Formula & Symmetry & Method & Energy of formation [eV/atom] \\
\hline
Ti$_3$SiO & Cmcm, No. 63 & r²SCAN & -1.6 \\
Pt (platinum) & P6$_3$/mmc, No. 194 & r²SCAN & 0.0 \\
CaSc$_2$Se$_4$ & R-3m, No. 166 & r2SCAN+rVV10 & -2.0 \\
Hf$_3$Ti$_3$Ru$_8$Sn$_2$ & Pm-3m, No. 221 & r2SCAN+rVV10 & -0.7 \\
Sn$_4$B$_2$O$_{11}$ & P2, No. 3 & r²SCAN & -2.0 \\
Ba$_2$YCu$_3$O$_6$ & P4/mmm, No. 123 & r²SCAN & -2.0 \\
Lu$_2$O$_2$S (lutetium oxysulfide) & P-3m1, No. 164 & r2SCAN+rVV10 & -3.5 \\
CsGaTiO$_4$ & Pna2$_1$, No. 33 & r²SCAN & -2.6 \\
Cu$_3$Al$_{10}$Se$_{17}$ & C2, No. 5 & r²SCAN & -0.9 \\
Lu$_2$GaAlO$_6$ & P2$_1$/c, No. 14 & HSE & -3.1 \\
MnTh$_2$N$_3$ & Immm, No. 71 & r²SCAN & -1.6 \\
Ba$_4$Ir$_6$O$_{19}$ & I23, No. 197 & r2SCAN+rVV10 & -1.6 \\
Zn3(OH)2S2 & Fdd2 & r2SCAN+rVV10 & -1.1 \\
Sc$_6$Mg$_6$ReAu$_{11}$Sn$_{12}$ & Pm, No. 6 & r²SCAN & -0.6 \\
Ti$_4$Ta$_2$C$_5$ & C2/m, No. 12 & r²SCAN & -1.0 \\
SrLa$_2$W$_2$ReN$_9$ & P-1, No. 2 & r²SCAN & -1.0 \\